First-principles data

crystal, symmetry, case, method, density ρ [g/cm3], average nearest-neighbor distance [Å], shortest bond length from Cl to its first coordination sphere [Å], largest Cl–ligand distance in the first coordination shell [Å], average Poisson strain [%]
vacancy-ordered double perovskite Rb2SnCl6, Fm-3m, -3% uniaxial strain along [110], PBEsol, 3.284, 2.671, 2.440, 2.452, 0.791